Calculated properties

[DFT (r2SCAN)] CuSc5S8 (F-43m, cubic): magnetic moment = 0.00 μB per atom
[r²SCAN+U] zinc-blende CoO (F-43m): magnetic moment = 0.00 μB per atom
[DFT (r2SCAN)] Pd8Se (I4/mmm, tetragonal): magnetic moment = 0.00 μB per atom
[r²SCAN+rVV10] TlTaSe3 (Pnma): magnetic moment = 0.00 μB per atom
[r²SCAN+rVV10] Bi3OS3 (P63/m, hexagonal): magnetic moment = 0.00 μB per atom
[DFT (PBEsol)] IrAl3 (P63/mmc, hexagonal): magnetic moment = 0.00 μB per atom
[hybrid DFT (HSE06)] AgCdO2 (P-1, triclinic): magnetic moment = 0.00 μB per atom
[DFT (r2SCAN)] PrGaO3 (R-3c, rhombohedral) (remark: 4f moments left out): magnetic moment = 0.00 μB per atom
[DFT (PBEsol)] SrHf3N4 (P63/mmc): magnetic moment = 0.00 μB per atom
[DFT (r2SCAN)] Pd2AgSi4 (R-3m, rhombohedral): magnetic moment = 0.00 μB per atom
[DFT (PBEsol)] TaNi5Zn2 (I4/mmm): magnetic moment = 0.00 μB per atom
[hybrid DFT (HSE06)] Ag2GaBSe4 (I-4, tetragonal): magnetic moment = 0.00 μB per atom
[DFT (r2SCAN)] SrMnTeO6 (P312, trigonal): magnetic moment = 0.00 μB per atom
[DFT (r2SCAN)] ordered TiSb0.5P0.5 (P63/mmc, hexagonal): magnetic moment = 0.00 μB per atom
[DFT (r2SCAN)] U2Rh12Si7 (P-3, trigonal) (remark: the magnetic order is undecided): magnetic moment = 0.20 μB per atom
[DFT (r2SCAN)] Mg7Pt2Au2 (Imm2): magnetic moment = 0.00 μB per atom
[DFT (r2SCAN)] LuMn2O5 (Pbam, orthorhombic): magnetic moment = 0.00 μB per atom
[r²SCAN+rVV10] Rh3Bi2S2 (C2/m, monoclinic): magnetic moment = 0.00 μB per atom
[DFT (r2SCAN)] Ba3Sn2 (P4/mbm, tetragonal) (remark: the magnetic order is undecided): magnetic moment = 0.09 μB per atom
[r²SCAN+U] NiAu2GeO4 (P2/c, monoclinic): magnetic moment = 0.00 μB per atom
[r²SCAN+rVV10] ScZrBi (I4/mmm, tetragonal): magnetic moment = 0.00 μB per atom
[DFT (r2SCAN)] CsCeSiSe4 (P212121, orthorhombic) (remark: the magnetic order is undecided): magnetic moment = 0.14 μB per atom
[DFT (r2SCAN)] LaGeH (Cmcm, orthorhombic): magnetic moment = 0.00 μB per atom
[DFT (r2SCAN)] C15 TiCo2: magnetic moment = 0.69 μB per atom